Computed values

1. otherwise H-terminated Si(001)-(2×1) with rebonded SB steps, reaction GeH3CH3(g) → GeH2CH3* + H* (dissociative adsorption) at two neighbouring rebonded atoms at a step's foot (bare Si and bare Si), in-plane supercell area 4.73 nm²: RPBE//r2SCAN+rVV10 (remark: r2SCAN+rVV10 missed its lab check on barriers) activation barrier relative to the adsorbed state -0.06 eV, energy of the transition state above the separated reactants 0.02 eV, reverse barrier 2.18 eV, maximum uphill energy along the reaction pathway, from any state to any later one 0.08 eV
2. α-cristobalite SiO2(101) with 4.9 single silanols per nm², reaction O-H* + YCp3 → O-Y(C5H5)2* + CpH (first ligand exchange), 1.63 nm² cell: HSE06-D3(BJ)//r2SCAN+rVV10 (remark: r2SCAN+rVV10 missed its lab check on barriers) activation barrier relative to the adsorbed state 0.72 eV, energy of the transition state above the separated reactants -0.77 eV, energy barrier of the reverse surface reaction, from adsorbed products 0.74 eV, effective energy barrier including the desorption step (largest climb from any state to any later state) 0.72 eV